| Crystal | Symmetry | Case | Method | Remark | Calculated largest spacing between adjacent energy levels near the Fermi level [eV] | Calculated highest occupied to lowest unoccupied eigenvalue gap [eV] |
|---|---|---|---|---|---|---|
| rhombohedral potassium rubidium gold antimonide (KRb2Au3Sb2) | R-3m, no. 166 | - | DFT-r2SCAN | - | 1.387 | 1.387 |
| tetragonal silicon(IV) sulfide | - | arsenic at the sulfur position, 6.25% As doping | HSE06@PBE | doubtful | 1.837 | 1.837 |
| GeSiC2 | P-4m2 | Bi substituting for Ge, 1 in 8 | GFN1-xTB (tight binding) | - | 2.028 | 0.000 |
| monoclinic ordered Sc0.625Al0.375N | C2/m, no. 12 | neutral scandium vacancy (site 2 of 3), 32-atom simulation cell | DFT-r2SCAN | doubtful: the moment doesn't fit the electron count, so bands are partly filled on this k-mesh | 0.902 | 0.000 |